At the HSE06 hybrid DFT level, the Al3GaP2Sb2(010) surface [Cm, No. 8] (6.2 Å film) shows a calculated band gap of 0.83 eV.
At the SCAN+rVV10 level, Mn3Si2 [R-3m, No. 166] shows a calculated band gap of 0.00 eV.
At the r2SCAN+D3(BJ) level, the Zn4SSe2Te(11-20) surface [R3m, No. 160] (4.0 Å film) shows a calculated band gap of 3.00 eV.
According to HISS, a (11-20)-cut slab of Al2InNAs2 (about 8 Å thick (on the ordered crystal's own axes), with Sb for the outermost As) has a calculated band gap of 2.01 eV.
According to HISS, the MgBaO2(100) surface [P4/nmm, No. 129] (11.8 Å film) has a calculated band gap of 4.44 eV.
According to HSE06 hybrid DFT, the Ni3PtSc4(11-20) surface [R-3m, No. 166] (4.5 Å film) has a calculated band gap of 0.00 eV.
According to r2SCAN+SOC, the Zn2Ca2Sr(100) surface [I4/mmm, No. 139] (9.8 Å film) has a calculated band gap of 0.00 eV.
According to r2SCAN+SOC, the Ag2Au5(001) surface [C2/c, No. 15] (3.7 Å film) has a calculated band gap of 0.00 eV.
According to LAK, NiIr3La2 [R-3m, No. 166] has a calculated band gap of 0.00 eV.
At the r2SCAN+D3(BJ) level, VNbMo2Se8 [Pmm2, No. 25] shows a calculated band gap of 0.00 eV.
According to r2SCAN meta-GGA, the Zr4C2TeSe(11-20) surface [P-6m2, No. 187] (5.2 Å film) has a calculated band gap of 0.00 eV.
At the sX-LDA level, Cu4Zn2Si2TeSe7 [P1] shows a calculated band gap of 1.34 eV.
At the HSE06 hybrid DFT level, Ni4ZrHf2Si4 [Immm, No. 71] shows a calculated band gap of 0.00 eV.
According to DFT (PBEsol), a (010)-cut slab of Al2Si2O7 (about 12 Å thick (on the ordered crystal's own axes), with In for the outermost Al) has a calculated band gap of 2.81 eV.
According to GW (G0W0 from r2SCAN), the SnGe4SSe4(11-20) surface [R3m, No. 160] (5.9 Å film) has a calculated band gap of 1.88 eV.
According to HSE06+D3, a two-dimensional structure of YHBrI [R3m, No. 160] (2 layers) has a calculated band gap of 4.18 eV.